Crystal; Symmetry; Case; Functional; Remark; Result
FePdP; P4/nmm; -; r2SCAN-L; -; V/N 12.9 A^3/atom
Al₃SbAs₂; P3̄m1; P3m1 configuration, 33% heteroatomic pairs; PBEsol; -; ΔHf -0.15 eV atom⁻¹
BaTaCoO6; P312; spins up-up-down; N12; -; "largest local magnetic moment (spin contribution) 1.079 Bohr magnetons; energy relative to the state initialized with parallel spins 67.09 meV per Co atom"
Nb2SSeTe2; P3m1; P3m1 order with 0% unlike pairs; rVV10; -; V/N 24.9 A^3/atom
carbon diselenide (CSe₂); Pa3̄; -; r2SCAN+rVV10; -; ΔHf 0.68 eV atom⁻¹
FePdS₂; P6̄m2; P = 8 GPa; r2SCAN; doubtful; "mean magnitude of the group velocity on the Fermi surface 3.981 10⁵ m/s; spin polarization near the Fermi level 31.14 %; largest local magnetic moment (spin contribution) 2.392 Bohr magnetons; local orbital moment on the most magnetic species 0.031 Bohr magnetons"
V₃Co₂Pt; P4/mmm; -; MACE-MPA-0 (machine-learned potential); -; V/N 12.7 A^3/atom
HfFePd6; P4/mmm; -; LDA; -; total magnetic moment per atom 0.55 μB/atom
Ni7Sn3; C2/m; -; PBEsol+DMFT; -; calculated E_gap 0.00 eV
ScCsSe2; R-3m; -; r2SCAN; -; "elastic stiffness constant C13 23.37 GPa; elastic stiffness constant C33 90.47 GPa; elastic stiffness constant C44 25.90 GPa; Poisson's ratio (Hill) 0.245; aggregate compressional wave velocity VP 4.013 km/s; S-wave velocity of the polycrystalline material 2.333 km/s"
BaLuCuCoO5; P4mm; -; HSE06; doubtful: the run may have ended in a false, metastable or unconverged electronic or spin state; total magnetic moment per atom 0.45 μB/atom
Lu₂Mo₂C₃; C2/m; -0.75% biaxial strain parallel to (001); OFR2; -; electronic density of states near the Fermi level (within about 0.2 eV) 0.310 states/eV per atom
CaAuZn2Ge; I4mm; -; TM; -; V/N 18.7 A^3/atom
EuPtAl₂; R3m; -; MACE-MPA-0 (machine-learned potential); -; K0 68 GPa
CoPt2Cu3; Pmmm; -; r2SCAN; -; V/N 12.8 A^3/atom
PbSn4HgSe6; P2/m; +2% biaxial strain in the (010) plane; v2-sregTM; -; electronic density of states near the Fermi level (within about 0.4 eV) 0.205 states/eV per atom
Ta₃ReS₈; P6̄m2; -; r2SCAN+D3(BJ); -; ΔHf -1.05 eV atom⁻¹
MgBeSe₂; P3m1; -; r2SCAN; -; ΔHf -1.10 eV atom⁻¹
ZrCoGe₂; P4/nmm; -; SCAN+rVV10; -; V/N 15.7 A^3/atom
Rh7Ag; Fm-3m; -1.2% biaxial strain in the (001) plane; optB86b-vdW; -; electronic density of states near the Fermi level (within about 0.2 eV) 1.576 states/eV per atom
IrCoZn2; P4/mmm; -; r2SCAN; -; "electronic density of states near the Fermi level (within about 0.2 eV) 0.496 states/eV per atom; mean magnitude of the group velocity on the Fermi surface 4.971 10⁵ m/s; spin polarization near the Fermi level -19.37 %; largest local magnetic moment (spin contribution) 1.606 Bohr magnetons"
NbCoNi; Cmcm; -; SCAN+rVV10; -; electronic density of states near the Fermi level (within about 0.2 eV) 0.726 states/eV per atom
cobalt dinitride (CoN₂); P2₁/c; lattice fixed to that of IrN₂; HSE06; -; calculated E_gap 0.00 eV
Ta₂Al₃Ti₂; R3̄m; -; r2SCAN; -; ΔHf -0.11 eV atom⁻¹
Na3RbK2Bi2; P3m1; -; PBEsol; -; V/N 38.7 A^3/atom
molybdenum(VI) sulfide (MoS₃); Pnma; +2.4% biaxial strain parallel to (001); r2SCAN+rVV10; -; calculated E_gap 0.91 eV
Ba₃CoC₄; C2/m; -; r2SCAN+rVV10; -; ΔHf -0.12 eV atom⁻¹
Cr₃Ge; Fm3̄m; -0.5% biaxial strain parallel to (111); PBEsol; -; "local orbital moment on the most magnetic species 0.002 Bohr magnetons; strain energy 0.747 meV/atom; mean in-plane stress σ∥ (positive = tensile) -1.710 GPa"
Nd₂InNO₃; I4mm; -; mTASK; -; total magnetic moment per atom 0.86 μB/atom
Ag4Al; R-3m; on the lattice of Ag4Sn; AM05; -; calculated E_gap 0.00 eV
Mn₄Fe₃Ni; I4/mmm; -; MEAM (force field); without LO-TO splitting; highest Γ-point phonon frequency 259 cm⁻¹
U₂Zr; P6/mmm; -; HSE06; -; calculated E_gap 0.00 eV